DFT results

1. Ca5ZnO6(010) surface in C2/m, No. 12, 10.0 Å thin film: r2SCAN+D3(BJ) EA 1.10 eV
2. YSI in Pmmn, sheet, 1 layer: DFT-LDA EA 4.03 eV
3. ordered Mg0.4Zn0.6S(100) surface in Imm2, No. 44, 5.8 Å thin film: rMS-RPBEl EA 2.75 eV
4. KBS2 (potassium metathioborate) in R-3c, No. 167, (11-20) surface, 7.8 Å thin film: BEEF-vdW EA 1.72 eV
5. AgBi2S3Cl in P21/m, (010) surface, 7.9 Å film: HSE06@PBE EA 4.03 eV
6. MgHg2Te3(010) surface in Imm2, No. 44, 13.8 Å thin film: DFT (PBEsol) EA 4.41 eV
7. TiSnPtSe6 in P312, No. 149, 2D sheet, 1-layer slab: r2SCAN+rVV10 EA 5.40 eV
8. InP (indium phosphide), film with its surfaces parallel to the (100) planes, ≈14 Å thick, P → As substitution at the outermost P sites: DFT-LDA EA 4.29 eV
9. Ga6P5As(10-10) surface in P31m, No. 157, 5.8 Å thin film: DFT (PBEsol) EA 4.63 eV
10. CaAg2SiSe4(100) surface in I222, No. 23, 7.0 Å thin film: rev-vdW-DF2 EA 4.56 eV
11. MgCdZnSe3 in Imm2, (010) surface, 6.2 Å film: r2SCAN+D3(BJ) EA 3.57 eV
12. Sr2SnS3(001) surface in C2/c, No. 15, 11.9 Å thin film: r2SCAN meta-GGA EA 1.49 eV
13. Li5NBr2(010) surface in Immm, No. 71, 6.0 Å thin film: HSE06 hybrid DFT EA 1.91 eV
14. ilmenite-type ZnSiO3 in R-3, (11-20) surface, 7.1 Å film: DFT (PBEsol) EA 4.15 eV
15. FeAs4(010) surface in C2/m, No. 12, 11.2 Å thin film: HSE12s EA 4.88 eV
16. CuBiS2(010) surface in Fdd2, No. 43, 9.7 Å thin film: r2SCAN+D4 (remark: doubtful: the cells may differ in a second way, such as a distortion that only some of them made, so their differences needn't come from the stated change) EA 3.78 eV
17. ordered Cd0.2Zn0.8Te(010) surface in Cm, No. 8, 8.7 Å thin film: r2SCAN+D4 EA 3.23 eV
18. PbGeTeO6(11-20) surface in P312, No. 149, 5.1 Å thin film: HISS+SOC EA 3.09 eV
19. ordered HgS0.5Se0.5(110) surface in I-42d, No. 122, 10.6 Å thin film: HSE06 hybrid DFT EA 4.77 eV
20. PbAl2ZrO6(10-10) surface in P-3m1, No. 164, 6.0 Å thin film: HSEsol EA 2.71 eV
21. MgIn2Po4(101) surface in I-42m, No. 121, 11.4 Å thin film: r2SCAN+D3(BJ)-ATM EA 4.22 eV
22. Mg2CdSe3(010) surface in Cc, No. 9, 19.0 Å thin film: N12-SX EA 3.46 eV
23. CsBC2F8(010) surface in P21/m, No. 11, 7.5 Å thin film: N12 EA 1.39 eV
24. Hf3S2SeTe3, neutral vacant S site (Va(S)) in a sheet, 36-atom simulation cell: HSE12 (remark: doubtful: the k-mesh, or the interpolation on it, may be too coarse) EA 4.30 eV
25. Pb3SSeTe in P21/m, (010) surface, 8.7 Å film: HSE06 hybrid DFT EA 3.39 eV
26. Cs3ClBr2 in P-3m1, (10-10) surface, 8.7 Å film: HISS EA 1.51 eV
27. ordered AlP0.8Sb0.2(100) surface in I-4, No. 82, 4.4 Å thin film: HSE06 hybrid DFT EA 4.82 eV
28. cristobalite-type germanium dioxide(001) surface in P41212, No. 92, 5.4 Å thin film: DFT (PBEsol) EA 5.90 eV
29. Cd2STe in R3m, (11-20) surface, 4.4 Å film: r2SCAN meta-GGA EA 3.45 eV
30. CrTi2Te4(110) surface in C2/m, No. 12, 3.6 Å thin film: r2SCAN meta-GGA EA 4.78 eV
31. AgOF, film with its surfaces parallel to the (010) planes, ≈10-Å-thick layer, indices in the ordered crystal's lattice basis: r2SCAN meta-GGA (remark: doubtful: the cell's symmetry or starting geometry may have kept it from a lower structure) EA 5.41 eV
32. PbCdSnS3(11-20) surface in P3m1, No. 156, 6.0 Å thin film: sX-LDA EA 4.39 eV